Simulation summary

Calculations on ScGaP2 in R-3m with PW91 yield a volume of 18.4 Å³ per atom.

With DFT (PBEsol), we obtain for TiHfO$_4$ in No. 216 (+0.5% (001) biaxial strain) a volume of 26.8 Å³ per atom.

With DFT-LDA, we obtain for Mg$_2$AuAg in No. 225 a volume of 16.7 Å³ per atom.

With rev-vdW-DF2, we obtain for MgGeO$_2$ in No. 99 (at 6 gigapascals) a volume of 12.7 Å³ per atom.